Computed values

With r²SCAN+rVV10, we obtain for an F atom (bonded to Ga; one of 3 alike) of gaseous gallium trifluoride (GaF3) (single molecule in vacuum) a length of the F–Ga bond of 1.72 Å.
With PBEsol at r²SCAN's lattice, we obtain for F on O's site in β-Ga2O3 in C2/m (charge +1, at a 3-fold site of O, Cs symmetry) a d<sub>min</sub>(F–Ga) at the defect of 1.939 Å.
With r²SCAN+rVV10, we obtain for an F atom (bonded to Ga) of intact adsorbed GaF3 on α-cristobalite SiO2(101) with 4.9 single silanols per nm² (coverage 0.61 per nm²) a length of the F–Ga bond of 1.73 Å and a Δz above the uppermost heavy atom of the adsorbate-free surface of 2.8 Å.
Calculations on a fluorine interstitial in monoclinic indium gallium zinc oxide (InGaZnO<sub>4</sub>) in P2/m (Cs-symmetry configuration with q = -1, row-wise Ga–Zn order) with RPBE at r²SCAN's lattice yield a bond length r(F–Ga) in the defect centre of 2.007 Å.